Computed values

ωB97M-V/SMD//B3LYP-D4 with 12 explicit outer waters run on aqueous [NbO(C3H2O4)(OH)(H2O)2], octahedral, singlet, ligand bound by 2 carboxyl O; ligand, in any protonation state: malonate finished: total intrinsic atomic orbital charge on the outer waters = 0.21 e
r2SCAN-D4/SMD//B3LYP-D4 run on the aqueous cleavage of the Si-O bond of SiH(OSiH3)2-OSiH3 (a cluster model of hydrogen silsesquioxane) by OH⁻, 3 further explicit waters, etchant at 1 mol/L, associative path (remark: this method missed its lab check; the change with temperature is unreliable) finished: log10 of the Eyring rate per bond in s⁻¹ (80 °C, 1 mol/L of etchant) = 5.9
PBEsol ΔSCF on r2SCAN+rVV10 geometries run on clean α-Al₂O₃(0001) slab, C atom (in C3H8N; bonded to 2 H, N and C) of the adsorbed product of the step Hf(NEtMe)4 → Hf(NEtMe)3* + NEtMe*, coverage 0.73 × 10¹⁴ cm⁻² (remark: not checked against measurements; the product may have lower forms) finished: core-level C 1s binding-energy shift (relative to C bonded to 2 H, N and C in gaseous Hf(NEtMe)4) = -1.27 eV
r²SCAN run on amorphous indium gallium zinc oxide with an atomic ratio of In:Ga:Zn = 1:2:1, O atom (bonded to 1 In and 2 Ga; 2.73 Å from the defect) at an O vacancy holding one H (charge +1; as H on metal; the missing O was bonded to 1 In and 2 Ga; nearest metals Ga at 1.8 Å, In at 1.9 Å, Ga at 2.2 Å, Ga at 3.6 Å and Ga at 3.7 Å) (remark: not checked against measurements; a learned potential made the glass; includes a lasting rearrangement of the glass; without the cell's charged background, about 0.2 eV higher per unit of positive charge; with the core hole its sign may differ) finished: initial-state O 1s binding-energy shift (relative to its element's mean in the defect-free film) = -0.26 eV, initial-state O 1s binding-energy shift (relative to the same atom without the defect) = -0.27 eV